Relaxed structures from a DFT study of interstitial H in amorphous In-Sn-Zn oxide (In:Sn:Zn = 3:1:2)

They can include metastable forms and reference structures, such as a clean host or a free molecule. Learned potentials proposed many of the starting structures, and made any amorphous part.

A periodic cell (HIn30O85Sn10Zn20, charge +1), relaxed in r2SCAN:
146
Lattice="12.2868 0 0 0 12.2868 0 0 0 12.2868" pbc="T T T"
O 3.571 3.849 0.04
O 8.7 0.88 0.246
In 6.88 7.989 0.24
O 10.509 8.279 0.303
O 3.718 9.462 0.405
In 2.204 11.315 0.518
O 4.267 12.253 0.453
O 1.801 1.279 0.604
O 6.87 3.452 0.727
O 10.309 4.952 0.694
Zn 3.69 1.831 0.849
O 7.911 6.339 0.974
O 7.006 9.958 0.975
Zn 11.03 10.222 1.205
Zn 5.176 10.705 1.251
Zn 9.773 6.843 1.387
Sn 3.547 7.689 1.496
O 1.41 7.862 1.512
O 11.056 2.104 1.587
Zn 4.273 4.561 1.668
O 9.415 11.121 1.747
O 5.548 7.585 1.754
Zn 0.756 2.191 1.935
In 9.257 0.999 2.421
O 4.608 2.593 2.362
Sn 10.679 3.983 2.412
O 0.476 4.239 2.485
O 1.753 11.096 2.537
O 7.086 1.076 2.606
O 3.189 5.956 2.562
Sn 6.702 3.107 2.725
Zn 1.195 6.039 2.679
O 8.762 3.248 2.776
O 11.664 9.476 2.833
O 5.765 4.918 2.944
In 7.893 9.996 2.86
O 8.672 8.067 2.977
In 7.015 6.602 3.061
O 10.312 5.96 3.224
Sn 1.348 9.193 3.242
O 5.752 10.606 3.196
O 3.295 8.607 3.271
O 1.616 1.816 3.71
In 10.747 7.924 3.863
O 0.629 7.348 4.09
In 6.181 0.15 4.228
Zn 4.82 9.231 4.235
O 10.107 0.814 4.306
In 3.806 2.391 4.304
O 10.971 3.56 4.365
O 8.132 11.139 4.549
In 1.756 12.151 4.477
O 2.91 4.171 4.581
In 4.1 5.905 4.577
O 5.644 7.409 4.583
O 4.008 0.352 4.658
O 6.114 2.711 4.73
In 0.837 3.572 4.752
O 7.688 5.48 4.891
O 1.821 10.08 4.989
In 9.768 5.034 5.2
In 10.243 11.252 5.151
O 11.059 9.28 5.394
Zn 10.307 2.134 5.713
O 12.216 11.796 5.793
O 8.185 8.568 5.858
Zn 0.979 6.868 6.003
O 0.411 5.073 6.129
O 5.06 9.82 6.104
Sn 6.899 3.963 6.188
O 8.865 3.404 6.345
O 3.024 6.806 6.32
In 6.911 7.047 6.283
O 6.245 12.246 6.28
O 12.229 2.391 6.37
O 5.191 5.2 6.367
In 7.283 10.349 6.397
O 10.102 6.444 6.603
O 2.225 0.547 6.718
In 0.678 9.931 6.729
In 4.027 11.64 6.699
In 10.019 8.535 7.028
O 9.54 10.684 7.058
O 2.688 3.502 7.312
O 0.213 8.015 7.405
Sn 0.254 0.677 7.46
In 4.095 8.542 7.505
O 2.666 10.073 7.573
O 7.45 5.498 7.694
O 6.178 2.866 7.768
Sn 3.417 5.295 7.763
O 10.56 1.037 7.895
In 0.56 3.911 7.874
Zn 6.472 0.785 8.027
O 6.259 8.087 8.079
Zn 3.071 1.849 8.246
H 5.435 3.41 8.174
O 4.557 0.444 8.443
O 7.277 10.896 8.428
In 9.401 5.732 8.476
O 0.263 11.187 8.558
O 9.133 7.883 8.744
In 9.242 11.864 8.727
O 10.928 4.259 8.815
O 0.956 1.957 8.869
O 3.99 6.954 8.871
O 8.143 1.39 8.957
Zn 9.927 2.509 9.004
O 1.692 5.472 8.997
O 4.686 4.461 9.172
Zn 0.759 7.382 9.178
In 6.052 6.133 9.291
Zn 2.036 10.476 9.378
O 4.516 9.825 9.471
Zn 7.176 2.909 9.631
Sn 6.509 9.543 9.67
O 11.616 8.755 10.067
O 3.217 1.964 10.29
O 7.222 4.689 10.305
O 1.843 8.689 10.254
O 9.78 10.989 10.523
Zn 11.762 11.044 10.492
In 4.564 0.039 10.554
O 9.66 6.119 10.62
Sn 9.842 8.17 10.603
Zn 4.572 3.318 10.749
O 5.875 7.726 10.743
In 3.789 8.269 10.732
O 2.343 11.821 10.719
O 5.873 1.854 10.772
Sn 1.322 1.579 10.87
O 9.69 3.151 10.948
O 11.827 0.703 11.034
In 11.275 4.688 11.015
O 8.081 9.005 11.032
O 6.386 11.179 10.954
In 2.149 5.103 11.218
O 0.384 6.3 11.213
O 0.733 3.516 11.284
Zn 10.449 1.638 11.948
In 0.444 8.294 11.931
In 8.344 4.629 12.039
O 3.364 6.66 12.01
In 8.284 11.135 12.012
Zn 7.058 1.721 12.216
O 0.263 10.403 12.28

A periodic cell (HIn30O85Sn10Zn20, charge +1), relaxed in HSE06:
146
Lattice="12.2868 0 0 0 12.2868 0 0 0 12.2868" pbc="T T T"
O 3.572 3.865 0.036
In 6.883 7.994 0.227
O 8.692 0.861 0.257
O 10.491 8.267 0.285
O 3.721 9.456 0.4
O 4.269 12.25 0.447
In 2.201 11.318 0.511
O 1.804 1.289 0.604
O 10.28 4.923 0.701
Zn 3.695 1.832 0.844
O 6.919 3.44 0.757
O 7.9 6.351 0.953
O 7.028 9.953 0.958
Zn 11.026 10.202 1.191
Zn 5.179 10.686 1.233
Zn 9.759 6.83 1.378
Sn 3.549 7.697 1.501
O 1.427 7.877 1.506
O 11.044 2.106 1.611
Zn 4.283 4.571 1.67
O 5.548 7.6 1.74
O 9.418 11.12 1.745
Zn 0.75 2.185 1.946
In 9.252 0.995 2.429
O 4.624 2.598 2.354
Sn 10.681 3.983 2.42
O 0.469 4.24 2.492
O 1.739 11.104 2.521
O 7.096 1.091 2.649
O 3.204 5.971 2.583
Sn 6.721 3.117 2.745
Zn 1.203 6.047 2.665
O 8.775 3.25 2.823
O 11.677 9.447 2.804
In 7.907 9.996 2.845
O 5.79 4.921 2.925
O 8.653 8.066 2.984
In 6.993 6.623 3.054
O 10.314 5.973 3.211
Sn 1.349 9.201 3.223
O 5.767 10.594 3.182
O 3.291 8.643 3.25
O 1.608 1.813 3.726
In 10.759 7.924 3.845
O 0.635 7.359 4.077
In 6.177 0.118 4.218
Zn 4.822 9.226 4.235
O 10.092 0.805 4.309
In 3.824 2.381 4.279
O 10.987 3.604 4.375
O 8.124 11.115 4.547
In 1.75 12.154 4.476
O 2.929 4.145 4.591
In 4.097 5.885 4.604
O 5.62 7.395 4.58
O 4.011 0.355 4.653
O 6.105 2.749 4.732
In 0.847 3.569 4.77
O 7.664 5.498 4.89
O 1.786 10.098 4.967
In 9.721 5.048 5.162
In 10.223 11.262 5.171
O 11.005 9.288 5.362
Zn 10.312 2.166 5.673
O 12.199 11.794 5.812
O 8.137 8.555 5.884
Zn 0.985 6.87 5.984
O 5.051 9.819 6.111
Sn 6.895 3.978 6.186
O 0.483 5.06 6.152
O 8.849 3.42 6.305
O 3.039 6.796 6.338
In 6.873 7.033 6.289
O 6.236 12.236 6.265
O 12.219 2.389 6.384
O 5.211 5.22 6.381
In 7.268 10.345 6.396
O 10.128 6.44 6.559
O 2.217 0.535 6.706
In 0.687 9.954 6.726
In 4.021 11.641 6.698
In 9.983 8.531 6.988
O 9.52 10.683 7.057
O 2.685 3.53 7.364
O 0.229 8.048 7.358
Sn 0.251 0.675 7.466
In 4.102 8.552 7.525
O 2.674 10.076 7.562
O 7.476 5.497 7.704
O 6.169 2.887 7.759
Sn 3.396 5.321 7.798
In 0.569 3.911 7.891
Zn 6.459 0.803 7.998
O 10.579 1.009 7.954
O 6.256 8.066 8.093
H 5.434 3.435 8.159
Zn 3.062 1.847 8.254
O 4.552 0.437 8.441
In 9.441 5.732 8.434
O 7.272 10.867 8.423
O 0.283 11.19 8.566
O 9.187 7.855 8.723
In 9.217 11.858 8.722
O 10.941 4.262 8.817
O 8.132 1.387 8.929
O 0.972 1.943 8.868
O 3.989 6.966 8.878
Zn 9.956 2.492 9.031
O 1.67 5.511 9.029
Zn 0.773 7.425 9.13
O 4.686 4.484 9.166
In 6.062 6.13 9.291
Zn 2.051 10.473 9.382
O 4.516 9.797 9.468
Zn 7.167 2.902 9.624
Sn 6.501 9.535 9.669
O 11.625 8.656 10.068
O 3.224 1.959 10.303
O 7.171 4.672 10.337
O 1.852 8.68 10.258
O 9.783 11.013 10.516
Zn 11.763 11.093 10.499
In 4.57 0.056 10.56
O 9.65 6.089 10.601
Sn 9.842 8.125 10.596
Zn 4.574 3.334 10.741
O 5.878 7.728 10.742
In 3.791 8.258 10.74
O 2.353 11.824 10.727
O 5.872 1.855 10.785
Sn 1.334 1.589 10.875
O 9.695 3.146 10.947
O 6.384 11.167 10.944
In 11.272 4.683 11.031
O 8.092 8.991 10.996
O 11.846 0.729 11.06
O 0.737 3.513 11.255
In 2.131 5.114 11.259
O 0.375 6.25 11.369
In 0.443 8.278 11.923
Zn 10.443 1.642 11.969
In 8.335 4.635 12.03
O 3.369 6.666 12.026
In 8.288 11.127 11.994
Zn 7.055 1.721 12.233
O 0.263 10.387 12.257

A periodic cell (HIn30O85Sn10Zn20, charge -1), relaxed in r2SCAN:
146
Lattice="12.2868 0 0 0 12.2868 0 0 0 12.2868" pbc="T T T"
O 3.637 3.825 0.024
In 6.821 7.859 0.141
O 8.84 0.78 0.302
O 10.533 8.362 0.291
O 3.694 9.492 0.418
O 4.205 12.245 0.388
O 6.991 3.245 0.486
In 2.189 11.32 0.511
O 1.737 1.298 0.597
Zn 3.651 1.842 0.752
O 10.415 5.108 0.845
O 7.939 6.301 1
O 7.042 9.823 0.975
Zn 5.26 10.729 1.098
Zn 11.037 10.181 1.221
Zn 9.754 6.926 1.349
Sn 3.557 7.678 1.449
O 1.42 7.857 1.481
Zn 4.319 4.575 1.609
O 11.075 2.096 1.733
O 5.554 7.559 1.761
O 9.431 11.06 1.857
Zn 0.761 2.241 1.953
O 4.604 2.547 2.271
In 9.251 0.972 2.485
Sn 6.69 2.983 2.509
Sn 10.627 4.013 2.499
O 3.198 5.925 2.511
O 1.704 11.072 2.515
O 7.101 0.98 2.604
O 0.443 4.244 2.559
Zn 1.193 6.03 2.61
O 8.723 3.217 2.713
O 5.864 4.835 2.784
O 11.662 9.427 2.843
In 7.857 9.935 2.881
O 8.685 8.021 2.962
In 7.047 6.533 3.077
O 5.731 10.606 3.074
Sn 1.338 9.156 3.222
O 3.267 8.537 3.252
O 10.238 5.92 3.432
O 1.574 1.819 3.702
In 10.722 7.899 3.875
O 0.624 7.316 4.055
Zn 4.854 9.187 4.057
In 6.13 0.093 4.192
In 3.797 2.377 4.214
O 9.923 0.797 4.443
O 10.89 3.502 4.429
In 1.666 12.142 4.425
O 3.951 0.338 4.539
O 6.053 2.653 4.606
O 2.867 4.14 4.554
In 4.032 5.887 4.553
O 5.617 7.346 4.589
O 8.024 11.03 4.613
In 0.78 3.562 4.762
O 7.612 5.439 4.986
O 1.746 10.068 4.967
In 9.729 5.002 5.341
In 10.085 11.216 5.263
O 10.939 9.246 5.423
O 8.165 8.506 5.831
O 12.086 11.765 5.78
Zn 10.226 2.114 5.851
O 4.857 9.84 5.859
Zn 0.963 6.848 5.965
Sn 6.772 3.843 6.132
O 0.334 5.079 6.118
O 6.105 12.126 6.22
O 5.076 5.071 6.323
O 2.991 6.801 6.26
In 6.862 7.05 6.348
O 12.214 2.425 6.401
O 8.77 3.41 6.423
O 2.11 0.493 6.528
In 7.188 10.274 6.526
In 3.9 11.624 6.561
In 0.608 9.941 6.706
O 9.97 6.307 6.852
In 9.954 8.423 7.068
O 9.416 10.615 7.187
O 0.161 8.019 7.318
In 4.064 8.535 7.256
Sn 0.226 0.682 7.413
O 2.663 3.568 7.388
O 6.237 2.662 7.641
O 2.643 10.03 7.555
Sn 3.493 5.33 7.776
Zn 6.222 0.752 7.915
O 10.528 1.075 7.864
In 0.541 3.97 7.905
O 7.142 5.723 7.877
O 6.25 8.806 7.883
O 4.323 0.426 8.34
Zn 3.096 1.935 8.276
O 0.247 11.198 8.529
O 7.193 11.326 8.503
In 9.198 5.631 8.706
O 4.241 7.042 8.677
O 1.037 1.911 8.816
O 9.03 7.88 8.799
In 9.251 11.932 8.817
O 1.698 5.646 8.885
O 10.985 4.261 8.953
Zn 0.769 7.425 9.082
Zn 7.238 2.819 9.246
Zn 2.076 10.536 9.333
Zn 10.184 2.486 9.356
O 4.311 4.673 9.607
O 8.556 1.444 9.69
In 6.024 5.978 9.688
Sn 6.465 9.814 9.696
O 4.444 10.241 9.729
O 7.78 4.483 9.976
O 11.669 8.581 10.01
O 1.862 8.726 10.184
O 3.269 1.903 10.362
In 4.526 0.033 10.507
O 5.939 1.781 10.489
O 9.871 10.809 10.512
Zn 11.831 11.139 10.495
O 5.83 8.046 10.596
Sn 9.836 8.285 10.58
In 3.792 8.433 10.699
O 2.148 11.857 10.722
Sn 1.327 1.594 10.841
Zn 4.711 3.19 10.802
O 9.733 6.215 10.762
O 11.759 0.818 10.911
In 2.396 5.114 11.028
O 8.061 9.037 11.048
O 0.899 3.569 11.127
In 11.425 4.807 11.149
O 6.492 11.316 11.114
O 9.979 3.265 11.28
O 0.604 6.264 11.365
H 6.273 5.819 11.492
Zn 7.446 1.64 11.641
O 3.489 6.736 11.929
In 0.465 8.283 11.883
In 8.421 4.625 12.005
Zn 10.551 1.634 12.131
In 8.388 11.037 12.102
O 0.245 10.402 12.259

A periodic cell (HIn30O85Sn10Zn20, charge -1), relaxed in HSE06:
146
Lattice="12.2868 0 0 0 12.2868 0 0 0 12.2868" pbc="T T T"
O 3.642 3.847 0.008
In 6.83 7.885 0.133
O 8.843 0.768 0.314
O 10.528 8.35 0.293
O 3.683 9.496 0.447
O 4.191 12.242 0.379
O 7.042 3.231 0.473
In 2.176 11.334 0.516
O 1.727 1.315 0.596
Zn 3.64 1.854 0.722
O 10.399 5.083 0.861
O 7.928 6.311 0.96
O 7.053 9.831 0.968
Zn 5.254 10.727 1.103
Zn 11.039 10.155 1.228
Zn 9.743 6.906 1.34
Sn 3.555 7.679 1.464
O 1.429 7.861 1.487
Zn 4.329 4.582 1.602
O 5.552 7.559 1.739
O 11.063 2.095 1.754
O 9.43 11.048 1.852
Zn 0.746 2.231 1.968
O 4.615 2.545 2.239
In 9.245 0.959 2.49
Sn 6.705 2.966 2.478
Sn 10.62 4.004 2.513
O 3.212 5.928 2.529
O 1.686 11.069 2.514
O 7.102 0.974 2.625
O 0.432 4.24 2.581
Zn 1.198 6.027 2.605
O 8.726 3.196 2.736
O 5.906 4.813 2.736
O 11.664 9.399 2.846
In 7.866 9.928 2.873
In 7.023 6.533 3.043
O 8.658 8.007 2.971
O 5.741 10.585 3.072
O 3.256 8.552 3.244
Sn 1.333 9.152 3.217
O 10.229 5.919 3.436
O 1.566 1.805 3.712
In 10.728 7.883 3.87
O 0.625 7.314 4.05
Zn 4.848 9.174 4.062
In 6.126 0.059 4.185
In 3.797 2.351 4.161
O 9.922 0.77 4.436
O 10.892 3.526 4.444
In 1.655 12.13 4.423
O 3.953 0.33 4.527
O 6.03 2.647 4.57
O 2.886 4.103 4.554
In 4.016 5.859 4.579
O 5.593 7.308 4.566
O 8.017 11.001 4.614
In 0.785 3.553 4.772
O 7.582 5.418 4.973
O 1.711 10.068 4.958
In 9.68 4.998 5.326
In 10.063 11.207 5.282
O 10.875 9.223 5.414
Zn 10.234 2.112 5.823
O 12.06 11.744 5.8
O 8.086 8.49 5.865
O 4.839 9.828 5.859
Zn 0.974 6.846 5.958
Sn 6.754 3.796 6.076
O 0.404 5.061 6.134
O 6.089 12.11 6.208
O 5.102 5.065 6.334
O 3.014 6.786 6.272
In 6.82 6.995 6.313
O 12.218 2.416 6.406
O 8.74 3.391 6.369
O 2.09 0.456 6.503
In 7.166 10.274 6.546
In 3.894 11.623 6.553
In 0.62 9.954 6.719
O 9.957 6.293 6.832
In 9.886 8.414 7.037
O 9.379 10.614 7.189
O 0.198 8.038 7.295
In 4.069 8.543 7.271
Sn 0.223 0.674 7.412
O 2.673 3.588 7.426
O 6.259 2.657 7.613
O 2.661 10.033 7.558
Sn 3.498 5.343 7.796
Zn 6.202 0.751 7.903
O 10.539 1.058 7.88
In 0.556 3.97 7.915
O 7.153 5.812 7.921
O 6.217 8.878 7.929
O 4.306 0.425 8.33
Zn 3.091 1.938 8.293
O 0.266 11.202 8.528
O 7.192 11.358 8.515
In 9.209 5.65 8.71
O 4.26 7.049 8.663
O 1.051 1.894 8.809
O 9.092 7.871 8.806
In 9.246 11.936 8.822
O 1.712 5.665 8.911
O 11.005 4.269 8.95
Zn 0.793 7.457 9.056
Zn 7.253 2.84 9.219
Zn 2.096 10.551 9.341
Zn 10.213 2.482 9.368
O 4.331 4.699 9.6
O 8.565 1.457 9.688
In 6.021 6.027 9.678
Sn 6.448 9.859 9.714
O 4.431 10.295 9.796
O 7.811 4.49 9.96
O 11.685 8.54 10.039
O 1.879 8.73 10.194
O 3.272 1.891 10.386
In 4.537 0.064 10.518
O 5.94 1.796 10.467
O 9.883 10.829 10.512
Zn 11.845 11.172 10.517
O 5.814 8.102 10.62
Sn 9.851 8.274 10.591
O 2.097 11.871 10.742
Sn 1.325 1.6 10.84
Zn 4.712 3.21 10.778
O 9.755 6.212 10.766
In 3.791 8.478 10.753
O 11.76 0.848 10.918
In 2.394 5.133 11.04
O 8.077 9.041 11.029
O 0.914 3.574 11.089
O 6.521 11.343 11.122
In 11.438 4.808 11.151
O 10.003 3.275 11.279
H 6.287 5.845 11.454
O 0.612 6.236 11.457
Zn 7.476 1.635 11.597
O 3.483 6.758 11.942
In 0.476 8.271 11.886
In 8.436 4.629 11.981
Zn 10.542 1.644 12.148
In 8.404 11.034 12.1
O 0.25 10.385 12.268

A periodic cell (In30O85Sn10Zn20), relaxed in r2SCAN:
145
Lattice="12.2868 0 0 0 12.2868 0 0 0 12.2868" pbc="T T T"
O 3.573 3.8 0.115
In 6.886 7.968 0.214
O 8.757 0.857 0.274
O 10.492 8.253 0.273
O 3.726 9.463 0.401
O 4.251 12.229 0.438
In 2.203 11.3 0.513
O 1.791 1.267 0.608
O 10.333 4.954 0.724
O 6.926 3.383 0.757
Zn 3.695 1.812 0.85
O 7.894 6.308 0.946
O 7.061 9.918 0.966
Zn 11.032 10.18 1.171
Zn 5.224 10.702 1.186
Zn 9.747 6.827 1.375
Sn 3.561 7.675 1.471
O 1.429 7.842 1.484
O 11.061 2.1 1.628
Zn 4.265 4.529 1.712
O 5.566 7.601 1.761
O 9.447 11.101 1.783
Zn 0.77 2.19 1.941
O 4.633 2.552 2.38
Sn 10.675 3.982 2.448
In 9.273 0.993 2.459
O 0.473 4.232 2.513
O 1.71 11.081 2.52
Zn 1.201 6.034 2.622
O 3.198 5.952 2.569
O 7.12 1.054 2.652
Sn 6.707 3.079 2.753
O 8.763 3.261 2.84
O 11.662 9.395 2.77
O 5.776 4.905 2.947
In 7.906 9.973 2.868
O 8.653 8.029 2.955
In 6.999 6.594 3.087
O 5.771 10.598 3.126
O 3.283 8.598 3.238
Sn 1.333 9.165 3.216
O 10.253 5.937 3.253
O 1.614 1.813 3.708
In 10.729 7.896 3.853
O 0.614 7.321 4.056
Zn 4.83 9.226 4.137
In 6.194 0.09 4.232
In 3.827 2.365 4.316
O 10.026 0.827 4.386
O 10.959 3.556 4.405
In 1.746 12.136 4.459
O 4.023 0.327 4.608
O 2.934 4.147 4.604
In 4.088 5.896 4.596
O 5.623 7.401 4.614
O 8.093 11.065 4.593
In 0.837 3.571 4.748
O 6.09 2.718 4.755
O 7.597 5.444 4.991
O 1.79 10.055 4.964
In 9.671 4.995 5.195
In 10.175 11.255 5.212
O 11.006 9.289 5.341
Zn 10.301 2.142 5.799
O 8.19 8.511 5.837
O 12.176 11.788 5.789
Zn 0.955 6.869 5.966
O 4.978 9.886 5.959
O 0.465 5.065 6.132
Sn 6.815 3.901 6.311
O 2.994 6.842 6.287
O 6.241 12.2 6.275
O 12.255 2.405 6.379
In 6.887 7.037 6.357
O 8.847 3.438 6.451
O 5.148 5.245 6.469
In 7.222 10.254 6.482
O 2.205 0.519 6.595
O 10.093 6.393 6.597
In 0.67 9.96 6.71
In 4.021 11.684 6.666
In 10.035 8.495 7.005
O 9.532 10.63 7.116
O 0.153 8.052 7.322
In 4.082 8.561 7.315
Sn 0.292 0.682 7.44
O 2.721 3.541 7.392
O 2.679 10.075 7.566
O 6.112 2.808 7.79
Sn 3.408 5.352 7.795
O 10.585 1.047 7.869
In 0.577 3.912 7.885
O 7.358 5.572 7.859
O 6.259 8.49 7.914
Zn 6.487 0.85 7.951
Zn 3.227 1.948 8.323
O 4.536 0.448 8.423
In 9.399 5.699 8.467
O 7.271 11.042 8.461
O 0.279 11.189 8.555
O 9.129 7.849 8.72
In 9.258 11.889 8.74
O 1.051 1.923 8.841
O 10.95 4.249 8.83
O 4.117 7.063 8.752
O 1.623 5.615 8.891
O 8.215 1.433 9.024
Zn 9.908 2.527 9.022
Zn 0.746 7.422 9.086
Zn 2.063 10.479 9.367
Zn 7.024 2.893 9.516
In 5.946 6.024 9.454
O 4.505 10.019 9.645
O 4.221 4.725 9.667
Sn 6.506 9.64 9.669
O 11.632 8.582 10.03
O 1.855 8.675 10.207
O 3.281 1.919 10.352
O 7.06 4.577 10.426
O 9.838 10.95 10.512
Zn 11.807 11.107 10.494
In 4.571 12.265 10.536
O 9.634 6.069 10.62
Sn 9.826 8.129 10.579
O 5.895 7.766 10.678
In 3.804 8.324 10.707
O 2.283 11.819 10.724
O 5.893 1.777 10.787
Sn 1.361 1.571 10.856
Zn 4.66 3.253 10.868
O 11.835 0.745 11.022
O 9.753 3.18 10.997
In 11.347 4.694 11.046
O 8.089 9.008 11.003
O 6.462 11.216 11.021
In 2.326 5.087 11.084
O 0.835 3.528 11.153
O 0.498 6.211 11.346
In 0.457 8.235 11.893
Zn 10.477 1.654 11.979
In 8.369 4.582 12.039
O 3.456 6.685 11.976
In 8.356 11.107 12.027
Zn 7.126 1.685 12.172
O 0.259 10.356 12.237

A periodic cell (HIn30O85Sn10Zn20, charge +1), relaxed in r2SCAN:
146
Lattice="12.2868 0 0 0 12.2868 0 0 0 12.2868" pbc="T T T"
O 0.253 10.424 0.02
O 3.546 3.829 0.063
O 8.737 0.885 0.25
In 6.869 7.997 0.256
O 10.544 8.284 0.316
O 3.695 9.457 0.42
In 2.193 11.32 0.518
O 4.251 12.246 0.458
O 1.789 1.283 0.611
O 6.886 3.439 0.658
O 10.366 5.006 0.721
Zn 3.68 1.815 0.886
O 7.915 6.338 0.956
O 6.989 9.966 0.991
Zn 11.032 10.239 1.232
Zn 5.159 10.707 1.263
Zn 9.764 6.865 1.403
Sn 3.53 7.677 1.487
O 1.377 7.84 1.52
O 11.071 2.11 1.624
Zn 4.239 4.545 1.68
O 5.528 7.566 1.743
O 9.408 11.121 1.76
Zn 0.763 2.189 1.954
In 9.253 1.006 2.43
O 4.592 2.579 2.39
Sn 10.673 3.997 2.43
O 0.474 4.245 2.515
O 1.759 11.096 2.547
O 7.097 1.062 2.617
O 3.171 5.951 2.564
Sn 6.688 3.085 2.664
O 8.757 3.254 2.739
Zn 1.182 6.047 2.692
O 5.768 4.902 2.895
O 11.66 9.493 2.868
In 7.882 9.995 2.868
In 7.009 6.581 3.047
O 8.667 8.065 2.966
O 5.737 10.611 3.206
O 10.302 5.974 3.255
O 3.278 8.588 3.271
Sn 1.345 9.198 3.256
O 1.616 1.82 3.725
In 10.749 7.93 3.879
O 0.629 7.345 4.122
In 6.171 0.159 4.227
Zn 4.807 9.23 4.228
O 10.092 0.817 4.32
In 3.851 2.419 4.39
O 10.963 3.604 4.395
O 5.629 7.412 4.537
In 1.761 12.159 4.485
O 2.9 4.181 4.62
In 4.073 5.929 4.565
O 8.135 11.112 4.563
O 3.997 0.359 4.683
O 6.113 2.715 4.689
In 0.824 3.57 4.72
O 7.666 5.475 4.875
O 1.814 10.083 5.001
In 9.725 5.071 5.225
In 10.225 11.25 5.172
O 11.041 9.261 5.436
Zn 10.284 2.149 5.707
O 12.195 11.799 5.794
O 8.15 8.527 5.874
Zn 1.023 6.852 6.03
O 5.044 9.779 6.109
Sn 6.907 3.931 6.19
O 0.599 5.018 6.196
O 8.885 3.415 6.333
O 3.043 6.769 6.328
In 6.832 7.027 6.27
O 6.233 12.203 6.267
O 12.229 2.392 6.371
O 5.224 5.279 6.353
In 7.268 10.326 6.403
O 2.2 0.522 6.735
O 10.154 6.401 6.692
In 0.656 9.939 6.732
In 4.027 11.614 6.696
In 9.96 8.504 7.04
O 9.523 10.678 7.079
O 3.619 3.217 7.188
H 4.612 3.066 7.351
O 0.249 8.004 7.415
Sn 0.224 0.67 7.469
In 4.048 8.527 7.507
O 6.141 2.797 7.624
O 2.648 10.078 7.574
O 7.431 5.504 7.654
Sn 3.554 5.239 7.769
O 10.552 1.064 7.944
In 0.364 3.886 7.901
Zn 6.464 0.852 7.956
O 6.214 8.061 8.107
Zn 3.043 1.708 8.299
O 7.265 10.868 8.431
O 4.572 0.365 8.458
In 9.31 5.715 8.559
O 0.257 11.194 8.559
In 9.193 11.889 8.735
O 1.019 1.992 8.825
O 9.095 7.883 8.78
O 10.836 4.24 8.868
O 1.881 4.989 8.889
O 3.857 6.987 8.882
O 8.109 1.425 9.031
Zn 9.812 2.496 9.108
Zn 0.635 7.578 9.223
In 6.092 6.185 9.324
Zn 6.916 3.045 9.399
O 4.694 4.636 9.409
Zn 2.057 10.534 9.372
O 4.49 9.838 9.499
Sn 6.479 9.558 9.688
O 11.572 8.878 10.092
O 7.443 4.746 10.162
O 3.223 1.974 10.298
O 1.815 8.783 10.295
O 9.754 11.019 10.534
Zn 11.741 11.056 10.498
In 4.582 0.038 10.567
Sn 9.826 8.213 10.625
O 5.876 1.873 10.709
O 9.73 6.171 10.668
In 3.753 8.269 10.725
O 2.334 11.861 10.723
Zn 4.579 3.301 10.8
O 5.851 7.751 10.765
Sn 1.333 1.606 10.879
O 0.466 6.367 10.915
O 11.84 0.73 10.997
O 9.745 3.172 11.047
In 11.309 4.727 11.039
O 6.388 11.189 10.972
In 2.237 5.068 11.077
O 8.065 9.017 11.061
O 0.747 3.55 11.302
In 0.446 8.308 11.945
Zn 10.501 1.639 11.991
Zn 7.195 1.779 12.01
In 8.38 4.632 12.023
O 3.308 6.663 11.999
In 8.275 11.147 12.034
